Calculated properties

* InGaZnO<sub>4</sub> (amorphous), O atom (of those within 4 Å) whose 1s level changes most at interstitial H (charge -1): r²SCAN (remark: such values missed their lab check; a learned potential made the glass; some sites aren't minima in HSE06; some sites include a lasting rearrangement of the glass; most sites probably have a lower form) mean abs(C_Q) of ¹⁷O bonded to 1 In and 2 Ga (4 sites) 4.98 MHz, site-averaged ¹⁷O quadrupolar coupling magnitude abs(C_Q) over 5 sites bonded to 1 In, 1 Ga and 1 Zn 4.39 MHz
* amorphous indium gallium zinc oxide with an atomic ratio of In:Ga:Zn = 2:1:1, hydroxyl's O at interstitial H (charge -1; with two electrons trapped on metals): r²SCAN (remark: such values missed their lab check; a learned potential made the glass; most sites may ionize in a larger cell; some sites aren't minima in HSE06; most sites include a lasting rearrangement of the glass; most sites are probably less stable than at charge +1) site-averaged ¹⁷O quadrupolar coupling magnitude abs(C_Q) over 4 sites bonded to 1 In, 1 Ga and 1 Zn 5.65 MHz, mean abs(C_Q) of ¹⁷O bonded to 1 In and 2 Zn (4 sites) 4.53 MHz
* gallium zinc oxide (amorphous, 1 Ga per 5 Zn), O atom (of those within 4 Å) whose 1s level changes most at interstitial H (charge -1): r²SCAN (remark: such values missed their lab check; a learned potential made the glass; some sites include a lasting rearrangement of the glass; most sites probably have a lower form) mean absolute value of C_Q(O-17) over the 9 sites bonded to 4 Zn 2.83 MHz
* amorphous indium gallium zinc oxide with an atomic ratio of In:Ga:Zn = 10:1:1, O atom (of those within 4 Å) whose 1s level changes most at an O vacancy holding one H (charge -1; with two electrons trapped on metals): HSE06 on r²SCAN geometries (remark: such values missed their lab check; a learned potential made the glass; most sites may ionize in a larger cell; some sites aren't minima in HSE06; some sites include a lasting rearrangement of the glass; most sites are probably less stable than at charge +1) mean absolute value of C_Q(O-17) over the 4 sites bonded to 3 In 4.82 MHz, mean abs(C_Q) of ¹⁷O bonded to 3 In and 1 Zn (3 sites) 2.25 MHz, mean absolute value of C_Q(O-17) over the 3 sites bonded to 4 In 2.76 MHz
* indium zinc oxide (amorphous, 2 In per 1 Zn), O atom (of those within 4 Å) whose 1s level changes most at an O vacancy holding one H (charge -1; with two electrons trapped on metals): r²SCAN (remark: such values missed their lab check; a learned potential made the glass; most sites may ionize in a larger cell; some sites aren't minima in HSE06; some sites include a lasting rearrangement of the glass; most sites are probably less stable than at charge +1) mean magnitude of the ¹⁷O quadrupolar coupling constant C_Q over 22 sites 3.27 MHz, smallest absolute ¹⁷O quadrupole coupling constant C_Q among 22 sites 1.20 MHz, upper end of the range of ¹⁷O C_Q magnitudes across 22 sites 5.29 MHz, 1σ variation over 22 sites in the unsigned ¹⁷O NMR quadrupolar coupling C_Q 1.24 MHz, mean abs(C_Q) of ¹⁷O bonded to 2 In and 1 Zn (4 sites) 4.21 MHz, mean absolute value of C_Q(O-17) over the 6 sites bonded to 3 In 4.28 MHz
* indium gallium oxide (amorphous, 2 In per 1 Ga), O atom (of those within 4 Å) whose 1s level changes most at an O vacancy (charge +2): LAK on r²SCAN geometries (remark: such values missed their lab check; a learned potential made the glass; some sites aren't minima in HSE06; some sites include a lasting rearrangement of the glass) mean absolute value of C_Q(O-17) over the 5 sites bonded to 3 In 4.87 MHz, mean abs(C_Q) of ¹⁷O bonded to 3 In and 1 Ga (6 sites) 3.08 MHz, mean abs(C_Q) of ¹⁷O bonded to 1 In and 2 Ga (4 sites) 5.31 MHz
* amorphous indium gallium zinc oxide with an atomic ratio of In:Ga:Zn = 1:2:1, O atom (of those within 4 Å) whose 1s level changes most at an O vacancy holding two H (charge 0): HSE06 on r²SCAN geometries (remark: such values missed their lab check; a learned potential made the glass; some sites include a lasting rearrangement of the glass) mean magnitude of the ¹⁷O quadrupolar coupling constant C_Q over 8 sites 4.20 MHz, smallest absolute ¹⁷O quadrupole coupling constant C_Q among 8 sites 2.01 MHz, upper end of the range of ¹⁷O C_Q magnitudes across 8 sites 6.09 MHz, 1σ variation over 8 sites in the unsigned ¹⁷O NMR quadrupolar coupling C_Q 1.55 MHz
* amorphous indium gallium zinc oxide with an atomic ratio of In:Ga:Zn = 5:1:3, O atom (of those within 4 Å) whose 1s level changes most at an O vacancy holding one H (charge +1): r²SCAN (remark: such values missed their lab check; a learned potential made the glass; some sites aren't minima in HSE06; some sites include a lasting rearrangement of the glass) mean magnitude of the ¹⁷O quadrupolar coupling constant C_Q over 18 sites 3.34 MHz, smallest absolute ¹⁷O quadrupole coupling constant C_Q among 18 sites 1.27 MHz, upper end of the range of ¹⁷O C_Q magnitudes across 18 sites 5.65 MHz, 1σ variation over 18 sites in the unsigned ¹⁷O NMR quadrupolar coupling C_Q 1.33 MHz, mean abs(C_Q) of ¹⁷O bonded to 3 In and 1 Zn (4 sites) 2.13 MHz